{"compound": "matlockite-type SrFCl", "space_group": "P4/nmm, tetragonal", "system": "(001)-plane biaxial strain: -2.4%", "method": "PBEsol", "energy relative to the unstrained structure [meV/atom]": 6.140, "average in-plane stress (σxx + σyy)/2 (tensile > 0) [GPa]": -2.058}
{"compound": "ilmenite TiFeO3", "method": "PBEsol", "E_form [eV/atom]": -2.30, "observed": "formation enthalpy -1237.6 kJ/mol (trigonal, 298 K)"}
{"compound": "RuCo3Si8", "space_group": "C2/m", "system": "at 10 GPa", "method": "LDA", "calculated band gap [eV]": 0.00}
{"compound": "CdSc2O4", "space_group": "Fd-3m, cubic", "system": "constrained to the CdIn2O4 lattice", "method": "SevenNet-0+D3(BJ) (machine-learned potential)", "shear modulus (VRH average) [GPa]": 52.41, "Young's modulus E in the Hill approximation [GPa]": 134.3, "single-crystal elastic constant C11 [GPa]": 153.3, "single-crystal elastic constant C12 [GPa]": 76.58, "single-crystal elastic constant C44 [GPa]": 64.60, "polycrystalline Poisson's ratio ν (Hill average)": 0.281}